First-principles data

harmonic transition-state theory on RPBE//rev-vdW-DF2 gives the reaction acac* → CH3CCHC(CH3)O* + O* on Al/Cu-terminated η2-CuAl(001) (axes b < c < a) (acac: acetylacetonate) a decadic logarithm of the forward rate coefficient in s⁻¹ at 200 °C of 5.2, a decadic logarithm of the forward rate coefficient in s⁻¹ at 300 °C of 6.3, a decadic logarithm of the forward rate coefficient in s⁻¹ at 400 °C of 7.0 and a log10 of the reverse reaction rate per site in s⁻¹ at unit coverages and 300 °C of 5.7.
harmonic transition-state theory on rev-vdW-DF2 gives the reaction Si3H8* + Cl* → SiH3SiH2SiH2* + HCl* on Si-terminated tetragonal MoSi2(112) precovered with 8.1 Cl per nm² (1.24 nm² cell) (remark: this method missed its lab check on clean surfaces' barriers; the surface itself rearranges; the layer has a lower arrangement that the search missed; the barrier may be too high, as the path starts above the reactants' lowest state; the layer rearranges into a higher form than its reference, and a lower one may exist; may include a further rebuilding of the surface) a log10 k_fwd (s⁻¹ per site, unit coverages) at 200 °C of -8.0, a log10 k_fwd (s⁻¹ per site, unit coverages) at 300 °C of -4.4 and a log10 k_fwd (s⁻¹ per site, unit coverages) at 400 °C of -1.9.
harmonic transition-state theory on RPBE//rev-vdW-DF2 gives the formation of Mo(PF₃)₄* and P* from MoP(PF₃)₄* on the Mo/N-terminated β-Mo₂N(001) slab (remark: a pose with a barely broken bond is lower; only an estimate, as no saddle converged) a decadic logarithm of the forward rate coefficient in s⁻¹ at 200 °C of 10.2, a decadic logarithm of the forward rate coefficient in s⁻¹ at 300 °C of 10.6 and a decadic logarithm of the forward rate coefficient in s⁻¹ at 400 °C of 10.9.
harmonic transition-state theory on rev-vdW-DF2 predicts that the formation of 2 NH₂* from N₂H₄* on Ru(0001) at a precoverage of 5.9 C₂H₅ nm⁻² (1.02 nm² cell) (remark: this method missed its lab check on clean surfaces' barriers) has a decadic logarithm of the forward rate coefficient in s⁻¹ at 200 °C of 10.6, a decadic logarithm of the forward rate coefficient in s⁻¹ at 300 °C of 11.1, a decadic logarithm of the forward rate coefficient in s⁻¹ at 400 °C of 11.4 and a log10 of the reverse reaction rate per site in s⁻¹ at unit coverages and 300 °C of -2.5.
harmonic transition-state theory on optB88-vdW//rev-vdW-DF2 predicts that the reaction (CH3)2NNH2* → CH3N(CH2)NH2* + H* on Mo(110) precovered with 10.7 CO per nm² (1.12 nm² cell) (remark: the same calculation in rev-vdW-DF2 missed its lab check on clean surfaces' barriers; the barrier may be too high, as the path starts above the reactants' lowest state; may be too fast, as any rise to the separated fragments isn't counted; further bonds break past the saddle) has a decadic logarithm of the forward rate coefficient in s⁻¹ at 200 °C of 4.5, a decadic logarithm of the forward rate coefficient in s⁻¹ at 300 °C of 6.1 and a decadic logarithm of the forward rate coefficient in s⁻¹ at 400 °C of 7.3.
harmonic transition-state theory on optB88-vdW//rev-vdW-DF2 gives the reaction Ir(C2H4)2(Cp)* → Ir(cyclo[CCHCHCHCH])(C2H4)2* + H* on Ir(211) precovered with 1.6 (Cp) per nm² (1.82 nm² cell) (remark: the same calculation in rev-vdW-DF2 missed its lab check on clean surfaces' barriers; an adsorbate's ring lies on the surface, and has nearly left its metal; may be too fast, as any rise to the separated fragments isn't counted) a decadic logarithm of the forward rate coefficient in s⁻¹ at 200 °C of 8.0, a decadic logarithm of the forward rate coefficient in s⁻¹ at 300 °C of 8.9 and a decadic logarithm of the forward rate coefficient in s⁻¹ at 400 °C of 9.5.
harmonic transition-state theory on r2SCAN+rVV10//rev-vdW-DF2 predicts that the CH₂CCCCH* fragmentation step giving CH₂CCC* + CH* on a CoSi₂(110) slab with an Co/Si mixed termination (remark: the same calculation in rev-vdW-DF2 missed its lab check on barriers; the surface itself rearranges) has a decadic logarithm of the forward rate coefficient in s⁻¹ at 200 °C of -0.7, a decadic logarithm of the forward rate coefficient in s⁻¹ at 300 °C of 1.8, a decadic logarithm of the forward rate coefficient in s⁻¹ at 400 °C of 3.6 and a log10 of the reverse reaction rate per site in s⁻¹ at unit coverages and 300 °C of 1.4.
harmonic transition-state theory on rev-vdW-DF2 gives the reaction Rh(cod)(Cp)* → Rh(cod)* + (Cp)* on Rh(211) precovered with 7.3 CO per nm² (1.78 nm² cell, cod: 1,5-cyclooctadiene) (remark: this method missed its lab check on clean surfaces' barriers; an adsorbate's ring lies on the surface, and has nearly left its metal; may be too fast, as any rise to the separated fragments isn't counted) a decadic logarithm of the forward rate coefficient in s⁻¹ at 200 °C of 10.5, a decadic logarithm of the forward rate coefficient in s⁻¹ at 300 °C of 10.8 and a decadic logarithm of the forward rate coefficient in s⁻¹ at 400 °C of 11.0.
harmonic transition-state theory on optB88-vdW//rev-vdW-DF2 predicts that the reaction Ni(CH2CHCH2)(Cp)* → Ni(CH2CHCH)(Cp)* + H* on Al-terminated NiAl(100) (remark: the same calculation in rev-vdW-DF2 missed its lab check on barriers; the barrier may be too low, as DFT didn't follow the whole path) has a decadic logarithm of the forward rate coefficient in s⁻¹ at 200 °C of 5.4, a decadic logarithm of the forward rate coefficient in s⁻¹ at 300 °C of 6.7, a decadic logarithm of the forward rate coefficient in s⁻¹ at 400 °C of 7.5, a log10 of the reverse reaction rate per site in s⁻¹ at unit coverages and 300 °C of 2.8 and a log10 of the reactive sticking coefficient at 300 °C of 0.0.
harmonic transition-state theory on r2SCAN+rVV10//rev-vdW-DF2 predicts that Si₂Cl₆* → SiCl₂SiCl₃* + Cl* on NiSi(111) (Ni/Si-terminated) with 1.9 nm⁻² of preadsorbed N,N'-dimethylacetamidinate (1.54 nm² cell, Me-amd: N,N'-dimethylacetamidinate) (remark: the same calculation in rev-vdW-DF2 missed its lab check on clean surfaces' barriers; the search may have missed a lower arrangement of the layer; may be too fast, as any rise to the separated fragments isn't counted) has a decadic logarithm of the forward rate coefficient in s⁻¹ at 200 °C of 5.1, a decadic logarithm of the forward rate coefficient in s⁻¹ at 300 °C of 6.5, a decadic logarithm of the forward rate coefficient in s⁻¹ at 400 °C of 7.4 and a common logarithm of the reaction probability per surface collision from the gas phase at 300 °C, layer blocking not included of -4.7.
harmonic transition-state theory on r2SCAN+rVV10//rev-vdW-DF2 gives the TiSi₂(111) surface reaction SiH₂Cl₂* → SiH₂Cl* + Cl* (C54 structure, Si-terminated slab, 15.4 at./nm² of preadsorbed F) (1.36 nm² cell) (remark: the same calculation in rev-vdW-DF2 missed its lab check on clean surfaces' barriers; the surface itself rearranges; the layer rearranges into a lower form than its reference; the layer has a lower arrangement that the search missed; counts from the reactant's rearranged layer; may include a further rebuilding of the surface) a decadic logarithm of the forward rate coefficient in s⁻¹ at 200 °C of -5.8, a decadic logarithm of the forward rate coefficient in s⁻¹ at 300 °C of -2.8 and a decadic logarithm of the forward rate coefficient in s⁻¹ at 400 °C of -0.8.
harmonic transition-state theory on r2SCAN+rVV10//rev-vdW-DF2 gives the reaction Al(CH3CH(CH2)CH3)2(Cp)* → Al(CH3CH(CH2)CH3)(Cp)* + CH3CH(CH2)CH3* on Al/Cu-terminated θ-CuAl2(101) (remark: the same calculation in rev-vdW-DF2 missed its lab check on barriers) a decadic logarithm of the forward rate coefficient in s⁻¹ at 200 °C of 8.6, a decadic logarithm of the forward rate coefficient in s⁻¹ at 300 °C of 9.3, a decadic logarithm of the forward rate coefficient in s⁻¹ at 400 °C of 9.7, a log10 of the reverse reaction rate per site in s⁻¹ at unit coverages and 300 °C of 5.7 and a log10 of the reactive sticking coefficient at 300 °C of 0.0.